{"formula": "UInRbBr6", "sg": "P-31c, #163", "xc": "r2SCAN+U", "electrons per atom (filled shells, U 5f)": 2.8, "band centre from the valence band top (filled shells, U 5f) [eV]": -1.05, "electrons per atom (filled shells, Br 4p)": 5.3, "band centre from the valence band top (filled shells, Br 4p) [eV]": -2.21}
{"formula": "NbRaFrS4", "sg": "P21/m, #11", "xc": "r2SCAN+rVV10", "electrons per atom (filled shells, Nb 4d)": 3.9, "electrons per atom (filled shells, S 3p)": 4.8, "band centre from the valence band top (filled shells, S 3p) [eV]": -1.54}
{"formula": "Mo3WVTa", "sg": "P21/m, #11", "xc": "DFT (r2SCAN)", "electrons per atom (filled shells, Mo 4d)": 5.2, "band centre from the Fermi level (filled shells, Mo 4d) [eV]": -2.50}
{"formula": "Ti5C4N", "sg": "Immm, #71", "xc": "DFT (r2SCAN)", "electrons per atom (filled shells, Ti 3d)": 2.6, "band centre from the Fermi level (filled shells, Ti 3d) [eV]": -3.56, "electrons per atom (filled shells, C 2p)": 3.4, "band centre from the Fermi level (filled shells, C 2p) [eV]": -3.42, "electrons per atom (filled shells, N 2p)": 4.2, "band centre from the Fermi level (filled shells, N 2p) [eV]": -4.79}